DFT results

## scheelite-type LiLuF4
DFT-r2SCAN results
vibrational free energy at 50 K: 54 meV atom⁻¹
vibrational free energy at 100 K: 52 meV atom⁻¹
vibrational free energy at 200 K: 42 meV atom⁻¹
vibrational free energy at 298 K: 23 meV atom⁻¹
vibrational free energy at 600 K: -74 meV atom⁻¹
vibrational free energy at 1000 K: -259 meV atom⁻¹

## HfSnO4 in I41md
DFT-r2SCAN results
highest polar longitudinal optical phonon frequency: 733 cm-1

## Ca2CuFeO3S in P4/nmm
DFT-r2SCAN results
closest Fe–O contact distance: 1.89 angstrom
closest Ca–O contact distance: 2.23 angstrom
closest Cu–S contact distance: 2.39 angstrom

## monoclinic OsPS in P21/c, mobile holes (h⁺)
HSE06 + spin-orbit coupling results
(S²σ/τ)_max at T = 300 K: 32 ×10¹⁰ W/(m K² s)
(S²σ/τ)_max at T = 600 K: 56 ×10¹⁰ W/(m K² s)
(S²σ/τ)_max at T = 900 K: 66 ×10¹⁰ W/(m K² s)